Simulation summary

WC gives WRu$_2$In (Fm$\bar{3}$m) a D(E) averaged from about 0.2 eV below to about 0.2 eV above E$_F$ of 1.193 states/eV per atom and an average v$_F$ of 2.138 10⁵ m/s.
DFT (r2SCAN) gives PtAl (I4$_1$/amd) a D(E) averaged from about 0.2 eV below to about 0.2 eV above E$_F$ of 0.183 states/eV per atom, an average v$_F$ of 10.52 10⁵ m/s, a Drude ħω_p (rms average over x, y and z) of 6.133 eV, a basal-plane Drude plasma energy ħω_p of 6.745 eV, a Drude plasma energy ħω_p along the c axis of 4.677 eV and a product of resistivity and electron mean free path, averaged over directions of 14.34 10⁻¹⁶ Ω m².
DFT-PBEsol predicts that TaIrCo2 (P4/mmm) has a D(E) averaged from about 0.2 eV below to about 0.2 eV above E$_F$ of 0.812 states/eV per atom, an average v$_F$ of 3.121 10⁵ m/s, a G$_H$ of 164.1 GPa, a Hill-averaged Young's modulus of 416.0 GPa, a single-crystal elastic constant C11 of 462.5 GPa and a single-crystal elastic constant C12 of 255.7 GPa.
rev-vdW-DF2 predicts that rock-salt TiC (+2.4% biaxial strain in the (001) plane) has a D(E) averaged from about 0.2 eV below to about 0.2 eV above E$_F$ of 0.154 states/eV per atom, an average v$_F$ of 5.550 10⁵ m/s, a Drude ħω_p (rms average over x, y and z) of 3.473 eV, a basal-plane Drude plasma energy ħω_p of 3.502 eV, a Drude plasma energy ħω_p along the c axis of 3.412 eV and a product of resistivity and electron mean free path, averaged over directions of 24.71 10⁻¹⁶ Ω m².
DFT (LDA) gives SrCd$_2$Si$_2$ (I4/mmm) (on the lattice of SrCd2Ge2) a D(E) averaged from about 0.2 eV below to about 0.2 eV above E$_F$ of 0.419 states/eV per atom.
PBE+D3 predicts that Ge$_2$SiC (P$\bar{4}$m2) (-1% uniaxial strain along [001]) has a D(E) averaged from about 0.2 eV below to about 0.2 eV above E$_F$ of 0.044 states/eV per atom, an E(ε) − E(0) of 0.853 meV/atom and a uniaxial stress (+ tensile, − compressive) of -1.656 GPa.
DFT (r2SCAN) predicts that CdZn$_2$Sb$_2$ (P$\bar{3}$m1) has a D(E) averaged from about 0.2 eV below to about 0.2 eV above E$_F$ of 0.226 states/eV per atom.
DFT (LDA) gives CrB-type NiB (-2.4% biaxial strain in the (100) plane) a D(E) averaged from about 0.2 eV below to about 0.2 eV above E$_F$ of 0.288 states/eV per atom, an average v$_F$ of 4.343 10⁵ m/s, an E(ε) − E(0) of 12.76 meV/atom and a mean in-plane stress (negative in compression) of -11.57 GPa.
DFT-PBEsol gives antifluorite Mg$_2$Sn (Fm$\bar{3}$m) (on the lattice of Mg2Pb) a D(E) averaged from about 0.2 eV below to about 0.2 eV above E$_F$ of 0.091 states/eV per atom.
DFT-PBEsol gives NbZrN$_2$ (P4/nmm) (on the lattice of HfZrN2) a D(E) averaged from about 0.2 eV below to about 0.2 eV above E$_F$ of 0.388 states/eV per atom.
DFT-PBE gives W$_7$Ti (P$\bar{4}$m2) a D(E) averaged from about 0.2 eV below to about 0.2 eV above E$_F$ of 0.680 states/eV per atom.
DFT-PBEsol predicts that LaAu (Cmcm) has a D(E) averaged from about 0.2 eV below to about 0.2 eV above E$_F$ of 0.713 states/eV per atom, an average v$_F$ of 4.301 10⁵ m/s, a Drude ħω_p (rms average over x, y and z) of 4.003 eV and a product of resistivity and electron mean free path, averaged over directions of 16.67 10⁻¹⁶ Ω m².
DFT-PBEsol predicts that CuAl2 (P-3m1) has a D(E) averaged from about 0.2 eV below to about 0.2 eV above E$_F$ of 0.269 states/eV per atom, a Drude ħω_p (rms average over x, y and z) of 7.559 eV, a basal-plane Drude plasma energy ħω_p of 8.291 eV, a Drude plasma energy ħω_p along the c axis of 5.825 eV, a product of resistivity and electron mean free path, averaged over directions of 9.999 10⁻¹⁶ Ω m² and an ab-plane ρ × λ of 8.798 10⁻¹⁶ Ω m².
DFT-PBE predicts that ZrTaGe2 (R-3m, #166) has a D(E) averaged from about 0.2 eV below to about 0.2 eV above E$_F$ of 0.557 states/eV per atom, an average v$_F$ of 4.396 10⁵ m/s, a G$_H$ of 58.52 GPa, a Hill-averaged Young's modulus of 152.6 GPa, a single-crystal elastic constant C11 of 207.8 GPa and a single-crystal elastic constant C12 of 71.81 GPa.
DFT (LDA) predicts that shandite Ni$_3$Sn$_2$S$_2$ (+2.4% uniaxial strain along [0001]) has a D(E) averaged from about 0.2 eV below to about 0.2 eV above E$_F$ of 0.553 states/eV per atom, an E(ε) − E(0) of 4.021 meV/atom and a uniaxial stress (+ tensile, − compressive) of 3.176 GPa.
DFT-PBE predicts that NiAs (P6$_3$/mmc) (on the lattice of NiSb) has a D(E) averaged from about 0.2 eV below to about 0.2 eV above E$_F$ of 0.780 states/eV per atom, an average v$_F$ of 4.659 10⁵ m/s and a largest local magnetic moment (spin contribution) of 0.000 μB.
When unstrained Zn (P63/mmc) is measured, the plasma energy is 10 eV. PW91 gives hcp Zn (P63/mmc) (+4.5% biaxial strain in the (11-20) plane) a D(E) averaged from about 0.2 eV below to about 0.2 eV above E$_F$ of 0.237 states/eV per atom, an average v$_F$ of 12.95 10⁵ m/s, a Drude ħω_p (rms average over x, y and z) of 9.090 eV and a product of resistivity and electron mean free path, averaged over directions of 8.823 10⁻¹⁶ Ω m².
DFT-PBEsol gives NbRu2Al (P4/mmm) a D(E) averaged from about 0.2 eV below to about 0.2 eV above E$_F$ of 0.181 states/eV per atom, an average v$_F$ of 5.390 10⁵ m/s, a G$_H$ of 122.5 GPa, a Hill-averaged Young's modulus of 315.2 GPa, a single-crystal elastic constant C11 of 381.6 GPa and a single-crystal elastic constant C12 of 187.2 GPa.
optB88-vdW gives SrAlSi (P$\bar{6}$m2) a D(E) averaged from about 0.2 eV below to about 0.2 eV above E$_F$ of 0.413 states/eV per atom and an average v$_F$ of 5.804 10⁵ m/s.
DFT (LDA) gives gamma TiAl (-0.8% uniaxial strain along [110]) a D(E) averaged from about 0.2 eV below to about 0.2 eV above E$_F$ of 0.912 states/eV per atom, an average v$_F$ of 3.678 10⁵ m/s, a Drude ħω_p (rms average over x, y and z) of 5.020 eV, a product of resistivity and electron mean free path, averaged over directions of 8.367 10⁻¹⁶ Ω m², an E(ε) − E(0) of 0.279 meV/atom and a uniaxial stress (+ tensile, − compressive) of -0.753 GPa.
DFT-PBE gives TiPtCoAl (P4mm) a D(E) averaged from about 0.2 eV below to about 0.2 eV above E$_F$ of 0.887 states/eV per atom and an average v$_F$ of 2.768 10⁵ m/s.
DFT (r2SCAN) predicts that BaSi$_2$ (R$\bar{3}$m) has a D(E) averaged from about 0.2 eV below to about 0.2 eV above E$_F$ of 0.307 states/eV per atom, an average v$_F$ of 3.674 10⁵ m/s, a Drude ħω_p (rms average over x, y and z) of 1.965 eV, a Drude plasma energy ħω_p along the c axis of 2.074 eV, a product of resistivity and electron mean free path, averaged over directions of 49.89 10⁻¹⁶ Ω m² and an ab-plane ρ × λ of 50.27 10⁻¹⁶ Ω m².
WC gives TiWAlC (P6$_3$mc) a D(E) averaged from about 0.2 eV below to about 0.2 eV above E$_F$ of 0.424 states/eV per atom.
DFT (r2SCAN) predicts that half-Heusler MgCuBi (F$\bar{4}$3m) has a D(E) averaged from about 0.2 eV below to about 0.2 eV above E$_F$ of 0.149 states/eV per atom.